{"compound": "La2Cu4Ge3Si", "space_group": "P-4m2", "method": "r2SCAN meta-GGA", "5d-projected local density of states at the Fermi level per eV per lanthanum atom": 0.43, "4f-projected local density of states at the Fermi level per eV per lanthanum atom": 0.088, "3d-projected local density of states at the Fermi level per eV per copper atom": 0.14, "4s-projected local density of states at the Fermi level per eV per germanium atom": 0.033, "4p-projected local density of states at the Fermi level per eV per germanium atom": 0.39, "3p-projected local density of states at the Fermi level per eV per silicon atom": 0.30}
{"compound": "Zr2Ni17", "space_group": "R-3m", "method": "r2SCAN meta-GGA", "4d-projected local density of states at the Fermi level per eV per zirconium atom": 0.41, "3d-projected local density of states at the Fermi level per eV per nickel atom": 0.99}
{"compound": "La3Ru2In3", "space_group": "C2/m", "method": "r2SCAN meta-GGA", "5d-projected local density of states at the Fermi level per eV per lanthanum atom": 0.35, "4f-projected local density of states at the Fermi level per eV per lanthanum atom": 0.072, "4d-projected local density of states at the Fermi level per eV per ruthenium atom": 0.62, "5s-projected local density of states at the Fermi level per eV per indium atom": 0.050, "5p-projected local density of states at the Fermi level per eV per indium atom": 0.34}
{"compound": "Cu2PSe3", "space_group": "Imm2", "method": "r2SCAN meta-GGA", "3d-projected local density of states at the Fermi level per eV per copper atom": 0.28, "3p-projected local density of states at the Fermi level per eV per phosphorus atom": 0.11, "4p-projected local density of states at the Fermi level per eV per selenium atom": 0.25}
{"compound": "SrCa2Ge4", "space_group": "Immm", "method": "r2SCAN meta-GGA", "4d-projected local density of states at the Fermi level per eV per strontium atom": 0.22, "3d-projected local density of states at the Fermi level per eV per calcium atom": 0.35, "4s-projected local density of states at the Fermi level per eV per germanium atom": 0.059, "4p-projected local density of states at the Fermi level per eV per germanium atom": 0.32}
{"compound": "Mn8N", "space_group": "I4/mmm", "method": "r2SCAN meta-GGA", "3d-projected local density of states at the Fermi level per eV per manganese atom": 0.52, "2p-projected local density of states at the Fermi level per eV per nitrogen atom": 0.073}
{"compound": "La3IrSn3Ge2", "space_group": "P-62m", "method": "r2SCAN meta-GGA", "5d-projected local density of states at the Fermi level per eV per lanthanum atom": 0.70, "4f-projected local density of states at the Fermi level per eV per lanthanum atom": 0.10, "5d-projected local density of states at the Fermi level per eV per iridium atom": 0.63, "5s-projected local density of states at the Fermi level per eV per tin atom": 0.11, "5p-projected local density of states at the Fermi level per eV per tin atom": 0.27, "4s-projected local density of states at the Fermi level per eV per germanium atom": 0.045}
{"compound": "MgIrPdGa", "space_group": "Pmmm", "method": "r2SCAN meta-GGA", "5d-projected local density of states at the Fermi level per eV per iridium atom": 0.38, "4d-projected local density of states at the Fermi level per eV per palladium atom": 0.21, "4s-projected local density of states at the Fermi level per eV per gallium atom": 0.021, "4p-projected local density of states at the Fermi level per eV per gallium atom": 0.26}
{"compound": "TbBe13", "space_group": "Fm-3c", "method": "r2SCAN meta-GGA", "5d-projected local density of states at the Fermi level per eV per terbium atom": 0.58}
{"compound": "Mg5ZnGa2", "space_group": "P6_3/mmc", "method": "r2SCAN meta-GGA", "3d-projected local density of states at the Fermi level per eV per zinc atom": 0.012, "4s-projected local density of states at the Fermi level per eV per gallium atom": 0.038, "4p-projected local density of states at the Fermi level per eV per gallium atom": 0.39}
{"compound": "Cu8As", "space_group": "I4/mmm", "method": "r2SCAN meta-GGA", "3d-projected local density of states at the Fermi level per eV per copper atom": 0.11, "4s-projected local density of states at the Fermi level per eV per arsenic atom": 0.050, "4p-projected local density of states at the Fermi level per eV per arsenic atom": 0.56}
{"compound": "Sc3PtAu2In3", "space_group": "P-62m", "method": "r2SCAN meta-GGA", "3d-projected local density of states at the Fermi level per eV per scandium atom": 0.68, "5d-projected local density of states at the Fermi level per eV per platinum atom": 0.11, "5d-projected local density of states at the Fermi level per eV per gold atom": 0.052, "5s-projected local density of states at the Fermi level per eV per indium atom": 0.014, "5p-projected local density of states at the Fermi level per eV per indium atom": 0.26}